Simulation summary

Crystal, Case, Method, Remark, Shortest Zn–O bond [angstrom], Largest bond length d(Zn–O) [angstrom], Bond length between surface Zn and adsorbate F [angstrom]
hydroxylated wurtzite ZnO(0001) surface with 5.6 OH per nm² in bridge sites, "surface Zn atom (bonded to 3 O, and to F of the adsorbate; 1.4 Å below the adsorbate-free surface's top heavy atom) beside intact adsorbed MoF6, surface coverage 0.92 nm⁻²", r²SCAN+rVV10, "the slab has an unscreened polarization field; partly dissociated, with a bond stretched by over 18%; a bond of the surface opens", 1.94, 1.97, 2.15